DFT results

* gas-phase reaction NH3 + cyclo[OSiH2OSiH2] → NH2SiH2OSiH2OH, second reactant: a molecular model of a siloxane ring of two Si; surface modeled: silica: transition-state theory with Eckart tunneling on PW6B95-D3(BJ)//ωB97X-D3(BJ) (remark: not checked against measurements) log10 rate constant (cm3 molecule-1 s-1, 100 °C, high-P limit) -19.1, log10 rate constant (cm3 molecule-1 s-1, 200 °C, high-P limit) -17.8, log10 rate constant (cm3 molecule-1 s-1, 300 °C, high-P limit) -16.9, log10 rate constant (cm3 molecule-1 s-1, 400 °C, high-P limit) -16.2
* rutile TiO2 [No. 136], H_i defect, charge 0, spin 1/2, about C1 symmetry, nucleus: O with 3 Ti at 1.88 to 2.02 Å, 2.02 Å from the atom with the most spin: r2SCAN on HSE06 geometries (remark: the sign means little, as η is near 1) CQ(¹⁷O) 1.18 MHz
* Al vacancy on Al-terminated D023 Al3Zr(112), unreconstructed surface, lowest-energy termination: PBEsol + transition-state theory with r2SCAN vibrations (remark: the same calculation in r2SCAN missed its lab check on pure metals' adatoms; a lower path may exist) log10 of the defect diffusivity perpendicular to [-110] in cm²/s at 300 °C -14.9, log10 [δ_sD_s (cm³/s)] across [-110], 100 °C, stoichiometric compound -46.7, log10 [δ_sD_s (cm³/s)] across [-110], 300 °C, stoichiometric compound -33.6, log10 [δ_sD_s (cm³/s)] across [-110], 400 °C, stoichiometric compound -29.9
* Ru(0001) with one top-layer Ru atom replaced by Br, Br moves off-site on relaxation: r2SCAN+rVV10 on rescaled rev-vdW-DF2 geometries (remark: the same calculation in rev-vdW-DF2 missed its lab check on pure metals) substitution energy of Br for Ru (Br referenced to gas-phase HBr minus ½ H2, Ru to solid Ru) -0.66 eV, solute segregation energy (zero at the corresponding site 4.2 Å deep, negative where this site is more stable) -5.20 eV
* gas-phase ion-pair formation e⁻ + SiF3(OEt) → SiF3⁻ + OEt⁺ (rearranged) + e⁻: r2SCAN-D4//ωB97X-D3(BJ) (remark: not checked against measurements) thermochemical threshold at 0 K 9.32 eV
* gaseous BMe2F, name: fluorodimethylborane: r2SCAN-D4//ωB97X-D3(BJ) (remark: this method's mean absolute error is over its lab check's limit) IE_v 10.77 eV
* amorphous Al2O3 with 7.2 OH/nm², reaction O-H* + Ru(EtCp)(dmpd) → O-Ru(EtCp)* + Hdmpd (Ru(EtCp)(dmpd) = (2,4-dimethylpentadienyl)(ethylcyclopentadienyl)ruthenium), 1.11 nm² supercell: optB88-vdW//r2SCAN+rVV10 (remark: r2SCAN+rVV10 missed its lab check on barriers; crowded by its periodic images; one patch of a glass that a learned potential made; the slab has a lower form) Ea from the adsorbed state 1.20 eV, ETS relative to the separated reactants -0.23 eV
* subsurface P interstitial at the Si-terminated (112) surface of tetragonal MoSi2, 1.2 P atoms/nm², lowest-energy site within 2.15 Å below the surface: BEEF-vdW on rescaled rev-vdW-DF2 geometries (remark: the same calculation in rev-vdW-DF2 missed its lab check on pure metals; a host atom moved far off its site; metastable, as a structure with a displaced host atom lies over 1 eV lower) solution energy of phosphorus with respect to gaseous PH3 less 3/2 H2 (exothermic negative) 3.44 eV, E − E(P on surface) 4.44 eV